formula  system  method  remark  segregation energy from the same sort of site in bulk NiAl (negative if bound) (most stable site) [eV]
Σ9(221)[1-10] STGB in CsCl-type NiAl with P substituted for Ni  number of solute atoms per unit GB area = 1.35 nm⁻²  r2SCAN  not checked against measurements; a lower structure may exist  -1.77